Simulation summary

[r2SCAN shifted to the HSE06 gap] Rb2KCdF5 in Immm, orthorhombic: RI at 589 nm (along a) = 1.45, index of refraction along b at a wavelength of 589 nm = 1.44, index of refraction for c-polarized light (589 nm) = 1.45
[r2SCAN+rVV10 shifted to the HSE06 gap] K3Ho2ScTe6 in C2/m, monoclinic: RI (λ = 589 nm, ⊥ ab plane) = 2.57, index of refraction along b at a wavelength of 589 nm = 2.91, RI at 589 nm (along a) = 2.91
[r2SCAN+rVV10 shifted to the HSE06 gap] C10H17N3O5S in P21, monoclinic: refractive index at 589 nm for light polarized at 43° to a = 1.80, index of refraction along b at a wavelength of 589 nm = 1.89, refractive index at 589 nm at 35° to the c axis = 2.16
[r2SCAN shifted to the HSE06 gap + SOC] TlAgB2Br8 in R-3, rhombohedral: ordinary index n_o at 589 nm (E ⊥ c) = 2.07, index of refraction for c-polarized light (589 nm) = 2.06
[r2SCAN+rVV10 shifted to the HSE06 gap] CsRbSnSe2S in C2/m, monoclinic: index of refraction along b at a wavelength of 589 nm = 2.02, refractive index at 589 nm at 63° to the c axis = 2.17, refractive index at 589 nm for light polarized at 26° to a = 2.24
[r2SCAN shifted to the HSE06 gap] scheelite-type caesium pertechnetate: ordinary index n_o at 589 nm (E ⊥ c) = 1.89, index of refraction for c-polarized light (589 nm) = 1.88
[r2SCAN+rVV10 shifted to the HSE06 gap] C13H12O2S2 in P21: refractive index at 589 nm for light polarized at 47° to a = 1.90, index of refraction along b at a wavelength of 589 nm = 1.92, refractive index at 589 nm at 33° to the c axis = 2.10
[r2SCAN+rVV10 shifted to the HSE06 gap] C14H18MgO in C2/c, monoclinic: refractive index at 589 nm for light polarized at 10° to a = 1.66, index of refraction along b at a wavelength of 589 nm = 1.78, refractive index at 589 nm at 18° to the c axis = 1.80
[r2SCAN+rVV10 shifted to the HSE06 gap] AgCl2F2 in P4/mbm, tetragonal: ordinary index n_o at 589 nm (E ⊥ c) = 3.42, index of refraction for c-polarized light (589 nm) = 1.60
[r2SCAN shifted to the HSE06 gap] Li2HgZnCl6 in R3, rhombohedral: ordinary index n_o at 589 nm (E ⊥ c) = 1.97, index of refraction for c-polarized light (589 nm) = 1.95
[r2SCAN shifted to the HSE06 gap] Mg3PtH6 in Cmc21, orthorhombic: RI at 589 nm (along a) = 3.52, index of refraction along b at a wavelength of 589 nm = 3.20, index of refraction for c-polarized light (589 nm) = 3.18
[r2SCAN+rVV10 shifted to the HSE06 gap] KCuOsCl6 in C2, monoclinic: RI at 589 nm (along a) = 0.23, index of refraction along b at a wavelength of 589 nm = 1.30, RI (λ = 589 nm, ⊥ ab plane) = 1.91
[r2SCAN+rVV10 shifted to the HSE06 gap] Cs2Nb3O5Cl7 in C2/c, monoclinic: index of refraction for c-polarized light (589 nm) = 2.02, index of refraction along b at a wavelength of 589 nm = 2.03, index of refraction for 589 nm light polarized perpendicular to the bc-plane = 2.10
[r2SCAN shifted to the HSE06 gap + SOC] CsRbSn2Bi2 in P3m1, trigonal: ordinary index n_o at 589 nm (E ⊥ c) = 3.95, index of refraction for c-polarized light (589 nm) = 3.13
[r2SCAN+U shifted to the HSE06 gap] BaSrNi2O6 in P-6m2, hexagonal: ordinary index n_o at 589 nm (E ⊥ c) = 2.43, index of refraction for c-polarized light (589 nm) = 2.75
[r2SCAN+rVV10 shifted to the HSE06 gap] C9H11N3O3S2 in P-1, triclinic: refractive index at 589 nm for light polarized at 31° to b = 1.61, refractive index at 589 nm at 35° to the c axis = 1.91, refractive index at 589 nm for light polarized at 47° to a = 2.04
[r2SCAN+U+rVV10 shifted to the HSE06 gap] Mn2PdCl8 in C2/m, monoclinic: refractive index at 589 nm at 39° to the c axis = 3.22, refractive index at 589 nm for light polarized at 48° to a = 2.50, index of refraction along b at a wavelength of 589 nm = 1.98
[r2SCAN shifted to the HSE06 gap] Na3Ag2HP4O14 in P-1: refractive index at 589 nm for light polarized at 33° to a = 1.60, refractive index at 589 nm at 21° to the c axis = 1.81, refractive index at 589 nm for light polarized at 58° to b = 2.44
[r2SCAN+rVV10 shifted to the HSE06 gap] Na4TlCl5 in Immm, orthorhombic: RI at 589 nm (along a) = 1.76, index of refraction along b at a wavelength of 589 nm = 1.82, index of refraction for c-polarized light (589 nm) = 1.77
[r2SCAN shifted to the HSE06 gap] Bi2CuPdO6 in P21/c, monoclinic: refractive index at 589 nm at 48° to the c axis = 3.14, index of refraction along b at a wavelength of 589 nm = 4.11, refractive index at 589 nm for light polarized at 15° to a = 4.44
[r2SCAN shifted to the HSE06 gap] diniobium pentoxide in P1, triclinic: refractive index at 589 nm for light polarized at 31° to b = 2.21, refractive index at 589 nm at 16° to the c axis = 2.22, refractive index at 589 nm for light polarized at 22° to a = 2.24
[r2SCAN+U shifted to the HSE06 gap] MnP4O12 in C2/c, monoclinic: refractive index at 589 nm for light polarized at 54° to a = 1.85, index of refraction along b at a wavelength of 589 nm = 1.90, refractive index at 589 nm at 28° to the c axis = 2.03
[r2SCAN+rVV10 shifted to the HSE06 gap] NbO2I in Pnma, orthorhombic: RI at 589 nm (along a) = 3.03, index of refraction along b at a wavelength of 589 nm = 2.79, index of refraction for c-polarized light (589 nm) = 2.79
[r2SCAN+U+rVV10 shifted to the HSE06 gap] Rb3Mn2Br4Cl3 in Immm, orthorhombic: RI at 589 nm (along a) = 1.77, index of refraction along b at a wavelength of 589 nm = 1.81, index of refraction for c-polarized light (589 nm) = 1.79